Computed values

When BaSrZr2O6 (space group Imm2) (-2% biaxial strain in the (010) plane) is calculated with revPBE (remark: doubtful: it includes the strain energy of another functional's geometry), the E(ε) − E(0) is 35.39 meV atom⁻¹.
We ran PET-OMAD-S+D3(BJ) (machine-learned potential) on hexagonal HgS<sub>2</sub>Zn (space group No. 186) (uniaxial strain ∥ [1-100]: +1.5%) and found that its E(ε) − E(0) is 0.866 meV atom⁻¹ and its uniaxial stress (+ tensile, − compressive) is 0.866 GPa.
When orthorhombic O<sub>6</sub>Sr<sub>2</sub>TiZr (space group No. 38) is calculated with r2SCAN (remark: doubtful), the electron effective mass is 3.16 m_e.
We ran PBE on orthorhombic Cd<sub>2</sub>Se<sub>3</sub>TeZn<sub>2</sub> (space group No. 25) and found that its electron effective mass is 0.06 m_e.
We ran r2SCAN on orthorhombic BaS<sub>3</sub>Zr (space group No. 62) (lattice fixed to that of BaZrSe<sub>3</sub>) and found that its bulk modulus K is 28 GPa.
When MoSi2-type AlAu<sub>2</sub> (space group No. 139) (pressure: 16 GPa) is calculated with r2SCAN, the electronic density of states near the Fermi level (within about 0.2 eV) is 0.211 states/eV per atom and the average v<sub>F</sub> is 12.37 10⁵ m/s.
We ran HSEsol on Cd2MnZnS4 (space group Cm) and found that its theoretical E<sub>g</sub> is 2.0 eV.
We ran PBEsol on trigonal Cu<sub>2</sub>InO<sub>4</sub>Sc (space group No. 164) (remark: doubtful) and found that its m<sub>h</sub>* (harmonic average over directions) is 2.025 m_e.
When TiP-type CMo is calculated with LDA, the ΔH<sub>f</sub> is -0.1 eV per atom. In experiments on CMo (phase not stated), the formation enthalpy is -0.148 eV/atom (298.15 K).
We ran GFN1-xTB (tight binding) on monoclinic AlGa<sub>3</sub>O<sub>6</sub> (space group No. 8) (uniaxial strain ∥ [010]: -2%) and found that its E(ε) − E(0) is 2.553 meV atom⁻¹ and its uniaxial stress (+ tensile, − compressive) is -3.765 GPa.
When tetragonal AlLaMgO<sub>4</sub> (space group No. 107) is calculated with SCAN, the m<sub>h</sub>* (harmonic average over directions) is 2.033 m_e.
When rhombohedral HfLi<sub>2</sub>Se<sub>6</sub>W (space group No. 146) is calculated with PBE, the mean atomic volume is 23 Å^3/atom.